According to LDA, trigonal ordered TaSe₁.₅S₀.₅ [No. 156] (remark: doubtful: it includes the strain energy of another functional's geometry) has a ΔE_f of -0.91 eV/atom.